With r²SCAN, we obtain for GeSc3Se2 in Immm (-3% [100] uniaxial strain) a lattice constant a of 3.761 Å, a lattice constant b of 5.478 Å, a lattice constant c of 11.85 Å, a density of 4.972 g/cm³, a mean distance to the nearest neighbour of 2.697 Å and a shortest distance from Se to its first shell of neighbours of 2.742 Å.
Calculations on AgBaCaIrN in Imma ((001)-plane biaxial strain: -0.5%) with r²SCAN yield a lattice constant a of 7.497 Å, a lattice constant b of 7.579 Å, a lattice constant c of 7.841 Å, a density of 7.328 g/cm³, a mean distance to the nearest neighbour of 2.506 Å and a shortest distance from Ag to its first shell of neighbours of 3.308 Å.
Calculations on Hf4SSe in Amm2 with r²SCAN yield a lattice constant a of 11.99 Å, a lattice constant b of 3.407 Å, a lattice constant c of 5.910 Å, a density of 11.35 g/cm³, a mean distance to the nearest neighbour of 2.691 Å and a mean distance from Se to its 6 nearest neighbours of 2.742 Å.
With r²SCAN, we obtain for double perovskite Ba2CdO6W a lattice constant a of 8.363 Å, a density of 7.574 g/cm³ and a mean distance to the nearest neighbour of 2.162 Å.
With PBEsol, we obtain for Pb2S3SeSn2 in Cm a lattice constant a of 13.77 Å, a lattice constant b of 4.150 Å, a lattice constant c of 7.193 Å, a density of 6.786 g/cm³, a mean distance to the nearest neighbour of 2.879 Å and a β of the conventional cell of 99.97 °.
Calculations on AlB2P3 in P3m1 (under 7.5 GPa pressure) with PBEsol yield a lattice constant a of 3.281 Å, a lattice constant c of 17.19 Å, a density of 2.933 g/cm³, a mean distance to the nearest neighbour of 1.999 Å, a shortest distance from B to its first shell of neighbours of 1.934 Å and a longest distance from B to its first shell of neighbours of 1.994 Å.
Calculations on Br6CsIn2La in R3 with HSE06 yield a lattice constant a of 8.392 Å, a lattice constant c of 21.92 Å, a density of 3.655 g/cm³ and a mean distance to the nearest neighbour of 3.080 Å.
With r²SCAN+rVV10, we obtain for MoS4V in P-6m2 a lattice constant a of 3.174 Å, a lattice constant c of 12.28 Å, a density of 4.264 g/cm³ and a mean distance to the nearest neighbour of 2.379 Å.
Calculations on WMo3S6Te2 in P3m1 (-1.2% biaxial strain in the (0001) plane) with r²SCAN+rVV10 yield a lattice constant a of 3.220 Å, a lattice constant c of 25.99 Å, a density of 6.543 g/cm³, a mean distance to the nearest neighbour of 2.456 Å, a shortest distance from S to its first shell of neighbours of 2.397 Å and a longest distance from S to its first shell of neighbours of 2.415 Å.
With r²SCAN+D3(BJ), we obtain for Ga6SSe5 in P3m1 a lattice constant a of 3.727 Å, a lattice constant c of 23.96 Å, a density of 4.869 g/cm³, a mean distance to the nearest neighbour of 2.428 Å, a shortest distance from Se to its first shell of neighbours of 2.447 Å and a longest distance from Se to its first shell of neighbours of 2.448 Å.
With r²SCAN, we obtain for cubic cadmium fluoride (-1.5% [111] uniaxial strain) a lattice constant a of 5.399 Å, a density of 6.351 g/cm³, a mean distance to the nearest neighbour of 2.314 Å, a shortest distance from Cd to its first shell of neighbours of 2.314 Å, a longest distance from Cd to its first shell of neighbours of 2.346 Å and a mean transverse strain of 0.609 %. In the lab, unstrained CdF2 (CaF2 type, Fm-3m) shows a = 5.41 Å. In the lab, unstrained CdF2 (Fm-3m) shows a density of 6.33 g/cm³ (298 K).
With r²SCAN, we obtain for Zn2Si in Fm-3m a lattice constant a of 5.839 Å, a density of 5.299 g/cm³, a mean distance to the nearest neighbour of 2.529 Å, a shortest distance from Zn to its first shell of neighbours of 2.529 Å and a longest distance from Zn to its first shell of neighbours of 2.529 Å.
Calculations on AlAs3GaIn in Cm with r²SCAN yield a lattice constant a of 13.63 Å, a lattice constant b of 4.105 Å, a lattice constant c of 5.822 Å, a density of 4.919 g/cm³, a mean distance to the nearest neighbour of 2.481 Å and a β of the conventional cell of 115.3 °.
With r²SCAN, we obtain for SrMgZn2Ga in Imm2 a lattice constant a of 4.380 Å, a lattice constant b of 4.456 Å, a lattice constant c of 11.21 Å, a density of 4.742 g/cm³ and a mean distance to the nearest neighbour of 2.757 Å.
With r²SCAN, we obtain for AgAu2Cd in P4/mmm a lattice constant a of 3.066 Å, a lattice constant c of 7.686 Å, a density of 14.12 g/cm³, a mean distance to the nearest neighbour of 2.890 Å and a mean distance from Cd to its 12 nearest neighbours of 2.962 Å.
Calculations on MgPd2Zn in Cmmm with r²SCAN yield a lattice constant a of 5.894 Å, a lattice constant b of 6.654 Å, a lattice constant c of 2.989 Å, a density of 8.570 g/cm³ and a mean distance to the nearest neighbour of 2.678 Å.